{"compound": "Nb2BN", "space_group": "Cmcm", "method": "DFT-PBEsol", "volumetric mass density [g cm⁻³]": 8.06, "formation energy with respect to competing phases [meV/atom]": 13, "density of states at the Fermi level [per eV per atom]": 0.27, "experiment": "density = 7.85 g/cm³ (orthorhombic, powder, X-ray density, nitrogen-deficient Nb2BN(1-x), X-ray diffraction)"}
{"compound": "CrBr2Cl", "space_group": "C2/m", "method": "r2SCAN+rVV10", "volumetric mass density [g cm⁻³]": 4.04, "formation energy with respect to competing phases [meV/atom]": 5, "E_coh per atom [eV per atom]": 3.25}
{"compound": "AgMn6(P3O10)(P2O7)2", "space_group": "P21/m", "method": "r2SCAN+U", "volumetric mass density [g cm⁻³]": 3.83, "formation energy with respect to competing phases [meV/atom]": 0}
{"compound": "Hf4Zr3B2C4N2", "space_group": "C2/m", "system": "no spin", "method": "DFT-r2SCAN", "volumetric mass density [g cm⁻³]": 8.77, "E_coh per atom [eV per atom]": 7.02, "density of states at the Fermi level [per eV per atom]": 0.357}
{"compound": "Na3ScBr6", "space_group": "P-31c", "method": "r2SCAN+rVV10", "volumetric mass density [g cm⁻³]": 3.40, "formation energy with respect to competing phases [meV/atom]": 13, "E_coh per atom [eV per atom]": 3.50}
{"compound": "Zr4Ni3As8", "space_group": "P-4m2", "method": "DFT-r2SCAN", "volumetric mass density [g cm⁻³]": 7.40, "formation energy with respect to competing phases [meV/atom]": 15, "E_coh per atom [eV per atom]": 4.82, "density of states at the Fermi level [per eV per atom]": 0.28}
{"compound": "Y15Bi16NiO48", "space_group": "P1", "method": "DFT-r2SCAN", "volumetric mass density [g cm⁻³]": 7.30, "E_coh per atom [eV per atom]": 5.42}
{"compound": "AgCd2GaSe4", "space_group": "Cm", "method": "r2SCAN+rVV10", "volumetric mass density [g cm⁻³]": 5.64, "formation energy with respect to competing phases [meV/atom]": 50, "E_coh per atom [eV per atom]": 3.03, "experiment": "AgCd2GaSe4 (orthorhombic wurtzite superstructure): density = 5.763 g/cm³ (calculated from lattice parameters)"}